- cluster of 5 Re atoms on the bare RuAl(110) surface, most stable structure located, not reacted with the substrate: r2SCAN+rVV10 (remark: this method missed its lab check; the program warned about an electronic state; the slab's magnetism may be an artefact) binding energy per atom against isolated adatoms (positive if bound) 0.78 eV, energy to detach one atom as an isolated adatom 0.92 eV, energy per atom relative to the bulk metal 1.55 eV, binding energy per atom against free atoms (positive if bound) 6.41 eV, energy to split into adsorbed clusters of 3 and 2 atoms 1.79 eV
- Pt_2 on clean rutile TiO<sub>2</sub>(110), most stable structure located, not reacted with the substrate: HSE06+D3(BJ)//r2SCAN+rVV10 (remark: the same calculation in r2SCAN+rVV10 missed its lab check; depends on the slab's thickness) binding energy per atom against isolated adatoms (positive if bound) 0.78 eV, energy to detach one atom as an isolated adatom 1.55 eV, binding energy per atom against free atoms (positive if bound) 3.05 eV
- a 4-atom W cluster on graphene, lowest form found, unreacted with the surface: r2SCAN+rVV10 (remark: this method missed its lab check) binding energy per atom against isolated adatoms (positive if bound) 3.42 eV, energy to detach one atom as an isolated adatom 5.38 eV, energy per atom relative to the bulk metal 4.35 eV, binding energy per atom against free atoms (positive if bound) 4.00 eV, energy to split into adsorbed clusters of 2 and 2 atoms 6.13 eV
- Nb4 cluster on Ti(0001), most stable structure located, not reacted with the substrate: PBEsol (remark: the same calculation in r2SCAN+rVV10 missed its lab check; the program warned about an electronic state; the slab's magnetism may be an artefact) binding energy per atom against isolated adatoms (positive if bound) 0.87 eV, energy to detach one atom as an isolated adatom 1.02 eV, energy per atom relative to the bulk metal 0.72 eV, binding energy per atom against free atoms (positive if bound) 6.98 eV, energy to split into adsorbed clusters of 2 and 2 atoms 1.32 eV
- a 6-atom Bi cluster on monolayer 1T-PtSe2, lowest form found, unreacted with the surface: PBEsol (remark: the same calculation in r2SCAN+rVV10 missed its lab check) binding energy per atom against isolated adatoms (positive if bound) 1.67 eV, energy to detach one atom as an isolated adatom 2.07 eV, binding energy per atom against free atoms (positive if bound) 2.55 eV, energy to split into adsorbed clusters of 4 and 2 atoms 1.44 eV, energy to split into adsorbed clusters of 3 and 3 atoms 2.04 eV
- Al_4 cluster supported on a MoSe<sub>2</sub> monolayer, most stable structure located, not reacted with the substrate: HSE06+D3(BJ)//r2SCAN+rVV10 (remark: the same calculation in r2SCAN+rVV10 missed its lab check) binding energy per atom against isolated adatoms (positive if bound) 0.53 eV, binding energy per atom against free atoms (positive if bound) 2.19 eV, energy to split into adsorbed clusters of 2 and 2 atoms 2.00 eV
- Mn5 supported on trimethylsilylated α-cristobalite SiO<sub>2</sub>(101) with OSiMe3 and OH surface densities of 2.4 and 2.4 nm⁻², respectively, most stable structure located, not reacted with the substrate: rev-vdW-DF2 (remark: the same calculation in r2SCAN+rVV10 missed its lab check; an atom lies within the surface; may include a change of the surface itself; includes the cost of raising sunken adatoms to the surface; rests on an intact structure that is metastable against reacting with the surface) binding energy per atom against isolated adatoms (positive if bound) 1.15 eV, energy to detach one atom as an isolated adatom 2.08 eV
- adsorbed Mg2 cluster on otherwise adsorbate-free wurtzite ZnO(10-10), most stable structure located, not reacted with the substrate: PBEsol (remark: the same calculation in r2SCAN+rVV10 missed its lab check; rests on an intact structure that is metastable against reacting with the surface) binding energy per atom against isolated adatoms (positive if bound) 0.13 eV, energy to detach one atom as an isolated adatom 0.26 eV, energy per atom relative to the bulk metal -0.39 eV, binding energy per atom against free atoms (positive if bound) 2.11 eV
- cluster of 2 Ir atoms on the bare InP(110) surface, putative global minimum, including any reaction with the surface: HSE06+D3(BJ)//r2SCAN+rVV10 (remark: the same calculation in r2SCAN+rVV10 missed its lab check; an atom lies within the surface; it reacts with the surface, and a lower structure may well be missing) binding energy per atom against isolated adatoms (positive if bound) 0.54 eV
- 6-atom W cluster on bare C54 TiSi<sub>2</sub>, (001) face, most stable structure located, not reacted with the substrate: RPBE (remark: the same calculation in r2SCAN+rVV10 missed its lab check; rests on an intact structure that is metastable against reacting with the surface; the thin slab distorts; the surface is metastable, as it has a lower form) binding energy per atom against isolated adatoms (positive if bound) 1.34 eV, energy to detach one atom as an isolated adatom 1.36 eV, energy per atom relative to the bulk metal 1.56 eV, binding energy per atom against free atoms (positive if bound) 6.09 eV, energy to split into adsorbed clusters of 4 and 2 atoms 1.66 eV, energy to split into adsorbed clusters of 3 and 3 atoms 1.97 eV
- Mg_3 cluster on TiN(111) with O at 100% of the next-layer N sites, most stable structure located, not reacted with the substrate: PBEsol (remark: the same calculation in r2SCAN+rVV10 missed its lab check; an idealized termination) binding energy per atom against isolated adatoms (positive if bound) -0.24 eV, energy to detach one atom as an isolated adatom -0.20 eV, energy per atom relative to the bulk metal -0.67 eV, binding energy per atom against free atoms (positive if bound) 2.39 eV
- a 3-atom Re cluster on bare NiSi(010), in the setting Pnma, whose b is the shortest axis, lowest form found, including any reaction with the surface: r2SCAN+rVV10 (remark: this method missed its lab check; may include a change of the surface itself; it reacts with the surface, and a lower structure may well be missing; the thin slab distorts; the surface is metastable, as it has a lower form) binding energy per atom against isolated adatoms (positive if bound) 0.32 eV, energy per atom relative to the bulk metal 0.63 eV, binding energy per atom against free atoms (positive if bound) 7.33 eV